{"compound": "TlCrS2", "space_group": "R3m", "method": "r2SCAN+rVV10", "electron band mass [m_e]": 0.49}
{"compound": "bismuthinite (Bi2S3)", "space_group": "Pnma", "method": "HSE06", "calculated direct band gap [eV]": 2.00, "calculated Eg (with SOC) [eV]": 1.46, "measured": "band gap 1.3 eV (298 K); Bi2S3 (Pnma): smallest direct gap 1.7 eV (electrodeposited film)"}
{"compound": "VRhSi", "space_group": "Pnma", "method": "LDA", "attenuation length at a wavelength of 30.4 nm from time-dependent DFT [nm]": 15.5, "attenuation length at a wavelength of 58.4 nm from time-dependent DFT [nm]": 9.0, "R(30.4 nm) from TDDFT [%]": 0.67, "R(58.4 nm) from TDDFT [%]": 18.6}
{"compound": "Bi2TeO4Br2", "space_group": "I4/mmm", "method": "r2SCAN+rVV10", "lowest zone-centre optical mode frequency [cm⁻¹]": -227, "maximum phonon frequency ω_max at Γ (with NAC) [cm⁻¹]": 538}
{"compound": "Cs2Ga18Se19", "space_group": "P-6", "method": "r2SCAN+rVV10", "average volume per atom [Å3/atom]": 31.3}
{"compound": "BaCd2GeSi", "space_group": "I4mm", "method": "phonons alone in PBEsol, at 300 K", "electron mean free path at 300 K [nm]": 10.3}
{"compound": "Ba3O2(O2)", "space_group": "I4/mmm", "method": "r²SCAN", "VB1–VB2 splitting at the VBM [eV]": 0.01, "smallest vertical gap to the next band up among states near the conduction band edge [eV]": 0.91, "smallest separation ΔE_min to the next band for near-edge hole states [eV]": 0.00}
{"compound": "CrNbN2", "space_group": "P63/mmc", "method": "r²SCAN", "largest local moment [Bohr magnetons]": 2.24, "volume magnetization μ0M [T]": 0.00, "absolute spin polarisation at the Fermi level [%]": 0.0, "magnetic energy difference ΔE = E_other − EFM (lowest-energy other order) [meV per magnetic atom]": -171.2}
{"compound": "LiTlO2", "space_group": "R-3m", "method": "r²SCAN", "calculated density [g/cm^3]": 8.49, "cohesive energy of the solid [eV per atom]": 3.57}
{"compound": "Sr2AlHO3", "space_group": "I4mm", "method": "r²SCAN", "average volume per atom [Å3/atom]": 12.9}
{"compound": "Rb2HfF6", "space_group": "P-3m1", "method": "HSE06, on the structure from r2SCAN", "electronic contribution to the relative permittivity at the HSE06 level": 2.08}
{"compound": "VReO6", "space_group": "R3", "method": "r²SCAN", "static relative permittivity": 29.2}
{"compound": "Na2NiP2", "space_group": "Cmcm", "method": "r2SCAN with independent particles and r2SCAN's gap", "IPA optical dielectric constant": 15.71, "variation of the optical absorption onset with polarisation [eV]": 0.76}
{"compound": "WO3", "space_group": "Fd-3m", "method": "HSE06", "calculated band gap [eV]": 3.90, "measured": "WO3 (monoclinic): band gap 2.6 eV (approximate value)"}
{"compound": "beta-Li3TaO4", "space_group": "C2/c", "method": "r2SCAN+rVV10 with independent particles and HSE06's gap, where absorption reaches 1 per μm", "remark": "by direct transitions alone, 0.18 eV above the indirect gap", "photon energy at α = 1 × 10⁴ cm⁻¹ [eV]": 6.40}
{"compound": "AgHf4N3", "space_group": "R-3m", "method": "PBEsol, Reuss's bound at 300 K", "bulk modulus in the Reuss approximation at 300 K calculated with the PBEsol functional [GPa]": 196}
{"compound": "AlTh2SiN5", "space_group": "Ima2", "method": "r²SCAN", "clamped-ion dielectric permittivity ε(∞)": 7.23, "lowest zone-centre optical mode frequency [cm⁻¹]": 52, "maximum phonon frequency ω_max at Γ (with NAC) [cm⁻¹]": 1027, "mean polar phonon frequency [cm⁻¹]": 110}
{"compound": "RbBr3", "space_group": "R-3m", "method": "r2SCAN+rVV10", "total magnetic moment per atom [μ_B/atom]": 0.00}
{"compound": "Li5Ge2", "space_group": "R-3m", "method": "r²SCAN", "calculated density [g/cm^3]": 2.89, "E_hull (compound itself excluded from the hull) [meV/atom]": 0, "cohesive energy of the solid [eV per atom]": 2.62, "DOS at EF [per eV per atom]": 0.14}
{"compound": "TlPb6S7", "space_group": "R-3", "method": "linear response in r2SCAN", "electron-phonon coupling constant λ": 0.99}
{"compound": "scheelite-type ScVO4", "space_group": "I41/a", "method": "r²SCAN", "static relative permittivity": 21.8}
{"compound": "Na5Pt6Ge6", "space_group": "Im-3m", "method": "a learned potential, at 300 K with vibrations, on a structure that the potential relaxed and DFT didn't", "vibrationally corrected equilibrium volume at 300 K (machine learning interatomic potential) [Å3/atom]": 18.66}
{"compound": "HfAs", "space_group": "Fm-3m", "method": "r²SCAN", "heat of formation [eV per atom]": -1.06}
{"compound": "YTh", "space_group": "P-6m2", "method": "r²SCAN", "average volume per atom [Å3/atom]": 32.6}